## tetragonal AuInSn2 in P4mm, +1.5% (001) biaxial strain
revTPSS results
remark: doubtful: the k-mesh, or the interpolation on it, may be too coarse
D(E) averaged from about 0.2 eV below to about 0.2 eV above EF: 0.423 states/eV per atom
avg. Fermi velocity vF: 8.398 10⁵ m/s